Simulation summary

single silver adatom at a close-packed step of Ni(100) | transition-state theory on RPBE (remark: the same calculation in r2SCAN+rVV10 missed its lab check on barriers) | hop-over (roll-over) step-descent rate per path at 25 °C 15000 s⁻¹ | hop-over (roll-over) step-descent rate per path at 100 °C 640000 s⁻¹ | hop-over (roll-over) step-descent rate per path at 250 °C 4.7e+07 s⁻¹ | hop-over (roll-over) step-descent rate per path at 400 °C 5.1e+08 s⁻¹